Computed values

When the band of the Si-N stretch of NH bonded to Hf and Si (mixed with the motion of the slab's own bonds; one mode per cell) at the reacting site after the step N-H* + Hf(MeCp)2Me(OMe) → N-Hf(MeCp)2(OMe)* + CH4 on NH₂/NH-terminated β-Si₃N₄(0001) (6.0 NH₂ nm⁻², 6.0 NH nm⁻²) (cell covering 1.5 square nanometres) is calculated with PBEsol (remark: not checked against measurements; the product may have lower forms; rough, from few k-points), the IR intensity per cell summed over both in-plane directions is 120 km/mol.